Computed values

r2SCAN+rVV10 predicts that a free-standing (111) film of 4 cation layers cut from polar orthorhombic (Pca21) HfO2 (polar axis c, 1×2 cell, with 1 × (O²⁻ added on the positive face and O²⁻ taken off on the negative face) per 90 Å² cell) (remark: not checked against measurements) has a surface excess stress parallel to the cell edge of length 7.11 Å (positive values indicate tension) of 4.23 N/m, a surface stress in the in-plane direction orthogonal to the 7.11 Å edge of the surface cell (positive values tensile) of 2.88 N/m and a magnitude of the shear component of the surface stress along the 7.11 Å axis of 0.09 N/m.